Compound & Symmetry & Method & Ratio of absorption cross-section to particle volume for a small sphere suspended in water at wavelengths of 400 to 700 nm [μm²/μm³] & Ratio of absorption cross-section to particle volume for a small sphere suspended in water at wavelengths of 700 to 1350 nm [μm²/μm³] \\
\hline
ZnHf3O & Cmcm & r2SCAN meta-GGA & 16 & 6.5 \\
PdBa2Si & Amm2 & r2SCAN meta-GGA & 18 & 6.5 \\
GaAuNb4C2 & P-6m2 & r2SCAN meta-GGA & 13 & 4.4 \\
Cu3MoS4 & P-43m & r2SCAN meta-GGA & 7.1 & 0.80 \\
GaNb2C MAX phase & P6_3/mmc & r2SCAN meta-GGA & 10 & 5.9 \\
CuPtTi & I4mm & r2SCAN meta-GGA & 7.8 & 4.0 \\
Ti4Nb4Zn & I4/mmm & r2SCAN meta-GGA & 13 & 3.6 \\
Zn3La4Ge & P4/mmm & r2SCAN meta-GGA & 18 & 5.2 \\